LiZnP (space group F-43m, no. 216) by the Wannier-Mott model (on r2SCAN's masses and permittivity) (remark: by the Wannier-Mott model) → calculated Eb of the optical-gap exciton 0.02 eV
wurtzite-derived CdGeN2 by the Wannier-Mott model (on r2SCAN's masses and permittivity) (remark: by the Wannier-Mott model) → calculated Eb of the optical-gap exciton 0.04 eV
SrMo5O8 (space group P2_1/c, no. 14) by the Wannier-Mott model (on r2SCAN's masses and permittivity) (remark: by the Wannier-Mott model) → calculated Eb of the optical-gap exciton 0.04 eV
NaTlO2 (space group R-3m, no. 166) by the Wannier-Mott model (on r2SCAN's masses and permittivity) (remark: by the Wannier-Mott model) → calculated Eb of the optical-gap exciton 0.14 eV
Sr4As2O (space group I4/mmm) by the Wannier-Mott model (on r2SCAN's masses and permittivity) (remark: by the Wannier-Mott model) → calculated Eb of the optical-gap exciton 0.05 eV
Mg3ZnSe4 (space group I-42m) by the Wannier-Mott model (on r2SCAN's masses and permittivity) (remark: by the Wannier-Mott model) → calculated Eb of the optical-gap exciton 0.09 eV
cubic BaSnO3 by the Wannier-Mott model (on r2SCAN's masses and permittivity) (remark: by the Wannier-Mott model) → calculated Eb of the optical-gap exciton 0.11 eV